DFT results

zinc-blende indium phosphide (F-43m), beryllium on the indium site neighboring antisite phosphorus on the indium sublattice, charge 0, Cs symmetry, local vibrational mode: the 4th highest of 13 found about its light atoms | r2SCAN (remark: further local modes may be missing) | harmonic vibrational frequency: 366 cm-1
hydroxylated α-Al2O3(1-102), with 4.1 terminal OH and 4.1 bridging OH per nm², band of the rock of CH3 bonded to Si (mixed with the antisymmetric Si-C stretch of CH3 bonded to Si; the 3rd highest in wavenumber of 3 such; 2 modes per cell) at the reacting site after the step O-H* + SiMe3(NMe2) → O-SiMe3* + HNMe2, 1.2 nm² cell | PBEsol (remark: such values missed their lab check in r2SCAN+rVV10; the product may have lower forms) | harmonic band position averaged over modes with intensities as weights: 649 cm-1
cubic yttria, zirconium on the yttrium site neighboring a native oxygen interstitial, charge +1, C1 symmetry, local vibrational mode: the only one, mainly a stretch of O-O | PBEsol at r2SCAN's lattice (remark: its lab check passed, but had no case like this) | harmonic vibrational frequency: 911 cm-1
OH/H-terminated Ge(100)-(2×1) (one of each per dimer, all OH on the same side of the dimer row), band of the antisymmetric N-C stretch of CH3 bonded to N (3 modes per cell) at the reacting site after the step O-H* + Hf(NMe2)4 → O-Hf(NMe2)3* + HNMe2, 1.3 nm² cell | rev-vdW-DF2 (remark: the product may have lower forms) | harmonic band position averaged over modes with intensities as weights: 1145 cm-1
(101) surface of α-cristobalite SiO2 with 4.9 Q³ silanols/nm², band of the symmetric B-Cl stretch of Cl bonded to B (mixed with the skeletal bend at B bonded to two Cl and O; motion of the slab's own bonds; one mode per cell) at the reacting site after the step O-H* + BCl3 → O-BCl2* + HCl, 1.6 nm² cell | r2SCAN+rVV10 (remark: such values missed their lab check in r2SCAN+rVV10; the product may have lower forms; less sure, as it couples to atoms that were held) | harmonic frequency: 528 cm-1 | ν̃_harm with H replaced by ²H: 528 cm-1
clean Ir(111) surface, band of the antisymmetric B-F stretch of F bonded to B (one mode per cell) at the reacting site before the step F* + BF2* → BF3 (earlier: BF3 dissociates at its bond to F), 1.0 nm² cell | rev-vdW-DF2 (remark: such values missed their lab check in r2SCAN+rVV10) | harmonic frequency: 1259 cm-1
hydroxylated m-HfO2(001) surface at a bridging OH coverage of 7.6 nm⁻², band of the O-H stretch of OH bonded to two Hf (the higher in wavenumber of 2 such; one mode per cell) at the reacting site after the step O-H* + O-MoO2Cl* → (O)2MoO2* + HCl (earlier: MoO2Cl2 binds at O-H and loses Cl as HCl), 1.1 nm² cell | PBEsol (remark: such values missed their lab check in r2SCAN+rVV10; the product may have lower forms) | harmonic frequency: 3737 cm-1
A-type lanthana, zirconium on the lanthanum site neighboring an interstitial hydrogen atom, charge +2, C1 symmetry, local vibrational mode: the 2nd highest of 3 found about its light atoms, a bend or wag of H across its bond to O | HSE06 at r2SCAN's lattice (remark: the structure may be metastable in r2SCAN; further local modes may be missing) | harmonic vibrational frequency: 1125 cm-1
bare Rh(111), band of the antisymmetric C-H stretch of CH3 bonded to two Rh (one mode per cell) at the reacting site after the step AlMe3 → AlMe2* + Me*, 1.0 nm² cell | rev-vdW-DF2 (remark: such values missed their lab check in r2SCAN+rVV10; the product may have lower forms) | harmonic frequency: 2982 cm-1
AlN(10-10), with one NH2 on each top Al and one H on each top N, band of the Al-N stretch of NH2 bonded to Al (4 modes per cell) at the reacting site after the step N-H* + N-Hf(NH2)3* → (N)2Hf(NH2)2* + NH3 (earlier: HfCl4 binds at N-H and loses Cl as HCl, then NH3 replaces the grafted group's Cl with NH2, releasing HCl (three times)), 0.9 nm² cell | r2SCAN+rVV10 (remark: the product may have lower forms) | harmonic band position averaged over modes with intensities as weights: 749 cm-1 | ν̃_harm with H replaced by ²H: 718 cm-1
3C-silicon carbide, phosphorus on the silicon site neighboring an interstitial hydrogen atom, 3C polytype, charge 0, C3v symmetry, local vibrational mode: the 3rd highest of 4 found about its light atoms, mostly of atoms other than the defect's H and P, 2-fold degenerate, in a phonon gap | RPBE at r2SCAN's lattice (remark: its lab check passed, but had no case like this; the defect has a further local mode, which wasn't calculated) | harmonic vibrational frequency: 712 cm-1
bare Ru(0001), band of the C-C stretch of CH3 bonded to C (the 3rd highest in wavenumber of 4 such; one mode per cell) at the reacting site after the step SiH3(NiPr2) → SiH3* + NiPr2*, 1.0 nm² cell | rev-vdW-DF2 (remark: such values missed their lab check in r2SCAN+rVV10; the product may have lower forms) | harmonic frequency: 823 cm-1
β-phase Si3N4 (10-10) surface with areal densities of 4.5 NH2/nm² and 4.5 NH/nm², band of the N-H stretch of hydrogen-bonded NH bonded to Hf and Si (one mode per cell) at the reacting site after the step N-H* + HfCl4 → N-HfCl3* + HCl, 1.3 nm² cell | r2SCAN+rVV10 (remark: such values missed their lab check in r2SCAN+rVV10; the product may have lower forms) | harmonic frequency: 3400 cm-1 | ν̃_harm with H replaced by ²H: 2484 cm-1
hydroxylated m-ZrO2(-111) surface at a bridging OH coverage of 4.5 nm⁻², band of the symmetric Hf-O stretch of O bonded to Hf and Zr (mixed with the Zr-O stretch of O bonded to Hf and Zr; antisymmetric Zr-O stretch of O bonded to Hf and three Zr; one mode per cell) at the reacting site after the step O-H* + O-HfCl3* → (O)2HfCl2* + HCl (earlier: HfCl4 binds at O-H and loses Cl as HCl), 1.3 nm² cell | rev-vdW-DF2 (remark: such values missed their lab check in r2SCAN+rVV10; the product may have lower forms) | harmonic frequency: 597 cm-1
wurtzite gallium nitride, manganese on the gallium site neighboring silicon on the gallium site, charge +1, Cs symmetry, local vibrational mode: the 2nd highest of 8 | r2SCAN (remark: may lie within the host's longitudinal optical band) | harmonic vibrational frequency: 781 cm-1 | wavenumber ν̃ in the harmonic approximation (Si-30 replacing Si-28 on the defect's Si site): 775 cm-1
Si(100)-(2×1) with the dangling bond of each dimer atom saturated by H, band of the rock of CH3 bonded to C (mixed with the rock of CH2 bonded to two C; rock of CH2 bonded to C and Si; one mode per cell) at the reacting site after the step Si-H* + Si(nPr)Cl3 → Si-Si(nPr)Cl2* + HCl, 1.2 nm² cell | PBEsol (remark: the product may have lower forms) | harmonic frequency: 765 cm-1